DFT results

[DFT-LDA] Janus SnSSe in P3m1, 2D form, 4L: hole mass (harmonic mean over directions) = 0.451 m_e
[DFT-LDA] Al2 As3 In4 P3 in Cm: hole mass (harmonic mean over directions) = 0.132 m_e
[r²SCAN+rVV10] Al3 As5 B2 Ga1 P1 in Cm: hole mass (harmonic mean over directions) = 0.257 m_e
[rev-vdW-DF2] GeBiSbSe4 in R3m: hole mass (harmonic mean over directions) = 0.289 m_e
[r2SCAN meta-GGA] Al1 In1 O3 in R3 (remark: doubtful): hole mass (harmonic mean over directions) = 2.624 m_e
[r²SCAN+rVV10] SnPtS2Se2 in Pm: hole mass (harmonic mean over directions) = 0.331 m_e
[PBE+D3(BJ)] palladium thiophosphate in P-3m1: hole mass (harmonic mean over directions) = 1.227 m_e
[vdW-DF-C09] CdI2-type platinum dioxide, 2D form, 1L nanosheet (remark: doubtful): hole mass (harmonic mean over directions) = 2.680 m_e
[rev-vdW-DF2] Mo2 S1 Se1 Te6 W2 in Cm (remark: doubtful): hole mass (harmonic mean over directions) = 0.610 m_e
[DFT (PBE)] Al1 Ga1 In2 S3 Se1 in Pm: hole mass (harmonic mean over directions) = 0.519 m_e
[DFT-LDA] Al1 Ga2 In5 Se5 Te3 in Pm (remark: doubtful: the gap is so narrow that the bands may be inverted): hole mass (harmonic mean over directions) = 0.121 m_e
[GLLB-SC] Mg6 S1 Se2 Te3 in Cm: hole mass (harmonic mean over directions) = 0.696 m_e
[DFT (PBE)] Cd1 Mn1 Te2 in Pmn2_1 (remark: not the ground state): hole mass (harmonic mean over directions) = 0.192 m_e, largest spin moment on one atom = 4.193 μB, shear modulus (Hill average) = 11.86 GPa, Young's modulus (Hill average) = 32.26 GPa
[DFT (PBEsol)] Al2 F8 K1 Rb1 in Cmmm (remark: doubtful): hole mass (harmonic mean over directions) = 3.264 m_e
[DFT (PBEsol)] As1 Se5 Ti1 Tl1 in P-1 (remark: doubtful): hole mass (harmonic mean over directions) = 1.106 m_e
[r2SCAN meta-GGA] Al4Ga2NP2As3 in Cm: hole mass (harmonic mean over directions) = 0.282 m_e, energy of mixing from Ga6NP2As3 and Al6NP2As3 in the Cm structure = 8.266 meV/atom